Calculated properties

## CsMgAuSe2 in Cmme, on the lattice of CsMgAuTe2
hybrid DFT (HSE06) results
calculated minimum direct energy gap: 2.945 eV